Simulation summary

- Bi2Sn3Te6 (C2/m): r²SCAN+rVV10 energy of formation -0.2 eV/atom
- CuTiO3 (Imm2): r²SCAN+U net moment 0.0 μB/atom